DFT results

With r²SCAN, we obtain for beryllium incorporated on the silicon sublattice (BeSi) in hexagonal yttrium disilicide (1 in 16) a D(E) averaged from about 0.4 eV below to about 0.4 eV above E_F of 0.485 states/eV per atom. With PBEsol, we obtain for sulfur incorporated on the tellurium sublattice (STe) in Y6ZnTe2 (No. 189) (1 in 6) a D(E) averaged from about 0.4 eV below to about 0.4 eV above E_F of 1.205 states/eV per atom. Calculations on indium incorporated on the yttrium sublattice (InY) in YZrN2 (No. 123) (1 in 8) with HISS yield a D(E) averaged from about 0.4 eV below to about 0.4 eV above E_F of 0.172 states/eV per atom. With SCAN, we obtain for gallium incorporated on the aluminum sublattice (GaAl) (next to 6 Al and 6 Rh) in Rh2Al5 (No. 194) (1 in 20) a D(E) averaged from about 0.4 eV below to about 0.4 eV above E_F of 0.171 states/eV per atom. With HSE12, we obtain for a neutral interstitial hydrogen atom (H_i) in Ta3W (No. 166) (32-atom cell) a D(E) averaged from about 0.4 eV below to about 0.4 eV above E_F of 0.764 states/eV per atom. With r2SCAN+D3(BJ)-ATM+SOC, we obtain for Sr3Cu2O7 (No. 139) a D(E) averaged from about 0.4 eV below to about 0.4 eV above E_F of 0.484 states/eV per atom. Calculations on germanium incorporated on the phosphorus sublattice (GeP) in B8 aluminum phosphide (1 in 24) with rMS-RPBEl yield a D(E) averaged from about 0.4 eV below to about 0.4 eV above E_F of 0.179 states/eV per atom. Calculations on phosphorus incorporated on the carbon sublattice (PC) in La2Ru2CGe2 (No. 12) (1 in 4) with HSE06 yield a D(E) averaged from about 0.4 eV below to about 0.4 eV above E_F of 0.361 states/eV per atom. With PBEsol, we obtain for a neutral bismuth self-interstitial (Bi_i) in La5As4Bi (No. 139) (30-atom cell) a D(E) averaged from about 0.4 eV below to about 0.4 eV above E_F of 0.241 states/eV per atom. Calculations on a neutral strontium self-interstitial (Sr_i) in Sr2MgIn7 (No. 115) (40-atom cell) with HSE06 yield a D(E) averaged from about 0.4 eV below to about 0.4 eV above E_F of 0.274 states/eV per atom. With PBEsol, we obtain for Sr2Ca2Pt2Pd (No. 160) a D(E) averaged from about 0.4 eV below to about 0.4 eV above E_F of 0.314 states/eV per atom, a polycrystalline shear modulus in the Voigt-Reuss-Hill approximation of 21.71 GPa, a Young's modulus (Voigt–Reuss–Hill average) of 57.09 GPa, an ω_max(Γ) of the simulation cell of 185.6 cm⁻¹, a Ca4Pt2Pd–Sr4Pt2Pd mixing energy (R-3m endmembers as reference) of 20.86 meV atom⁻¹ and a Poisson's ratio (Voigt–Reuss–Hill average) of 0.315. Calculations on a neutral vacancy on the calcium sublattice (VCa) (site 1 of 2) in Ca2SnBiO6 (No. 146) (30-atom cell) with LDA yield a D(E) averaged from about 0.4 eV below to about 0.4 eV above E_F of 0.124 states/eV per atom.